DFT results

We ran TASK on an O vacancy near the interface of amorphous Al2O3 on amorphous SiO2 (2.6 Å into the amorphous Al2O3 from interface 1) (remark: one site in one model; a metastable level in HSE06; the glass itself may hold the carrier; the same calculation in HSE06 missed its lab check) and found that its (0/-1) charge transition level above the VBM of amorphous Al<sub>2</sub>O<sub>3</sub> is 5.39 eV.